r2SCAN meta-GGA run on Al2As6Ga3In in P1, no. 1 finished: cell length a = 5.740 Å, cell parameter along the b axis = 7.021 Å, unit-cell edge length c = 8.130 Å
DFT-LDA run on Sc3Te4 in Cmmm, no. 65, Cl-on-Te substitution (Cl_{Te}) (5-fold site), 1 in 16 (remark: doubtful: it includes the strain energy of another functional's geometry) finished: substitutional energy = -0.4 eV